DFT results

Crystal  Case  Functional  Remark  ΔE_tot w.r.t. the polar polymorph [meV per 5-atom cell]
monolayer Ga2S3 in the α-In2Se3 structure  at +4% biaxial strain, in a form with sixfold metals and the middle anion centred (AbCaB), on the polar form's lattice  PBEsol  not checked against measurements  521.28
monolayer α-In2Se3  at -1% biaxial strain, in a form with sixfold metals and the middle anion moved along a lattice vector, on the polar form's lattice  LDA  not checked against measurements  -44.05
monolayer In2S3 in the α-In2Se3 structure  at +1% biaxial strain, in a form that is polar, but stacked as AbBaC, on the polar form's lattice  r2SCAN+rVV10  not checked against measurements  4.21
an α-In2Se3-type monolayer of Ga2Se3  in a form that is polar, but stacked as AbBaC, on its own relaxed lattice  r2SCAN+rVV10  not checked against measurements  8.23